Compound & Space group & System & Method & Remark & Result & experiment \\
\hline
Bi2Sb2Se3Te3 & Cm, monoclinic & - & LAK & - & calculated E_g 0.43 eV & - \\
MgMnTe2 & P-3m1 & - & PBEsol & not the ground state & D_calc 5.649 g/cm3; mean nearest-neighbour distance 2.889 Å; unit-cell parameter a 4.123 Å; unit-cell parameter c 6.679 Å; average distance from the Mg site to its 8 nearest neighbors 3.044 Å & - \\
YAgO3 & P6_3cm, hexagonal & - & PBE & - & mean atomic volume 14.0 A^3/atom & - \\
Y2CoSn8 & P4/mmm, tetragonal & - & r2SCAN+rVV10 & - & ΔE_f -0.28 eV/atom & - \\
Ge4N4OS & Cm, monoclinic & +1% strain applied along the [010] axis & PBE+D3 & - & electron effective mass 0.29 m0 & - \\
zinc-blende SiGe & - & (110) in-plane biaxial strain of -1.6% & WC & - & mean atomic volume 20.9 A^3/atom & - \\
CaMnIrP2 & I-4m2, tetragonal & - & SevenNet-0 (machine-learned potential) & - & mean atomic volume 15.4 A^3/atom & - \\
SbBN2 & P-3m1, trigonal & - & rev-vdW-DF2 & doubtful & electron effective mass 1.14 m0 & - \\
PbCaHf2O6 & P4/mmm & - & PBEsol & - & mean atomic volume 13.6 A^3/atom & - \\
B3Sb2As & Imm2, orthorhombic & - & SCAN & doubtful: it includes the strain energy of another functional's geometry & ΔE_f 0.25 eV/atom & - \\
NaInSTe & Pmm2, orthorhombic & - & PBE & doubtful & density of states within about 0.4 eV of the Fermi energy 0.356 states/eV per atom & - \\
WC & P63mc & - & PBEsol & - & D_calc 13.07 g/cm3; mean nearest-neighbour distance 1.989 Å; unit-cell parameter a 3.114 Å; unit-cell parameter c 11.85 Å; average distance from the W site to its 4 nearest neighbors 2.031 Å & WC (α, hexagonal, P-6m2): density 15.7 g/cm³ (293 K) \\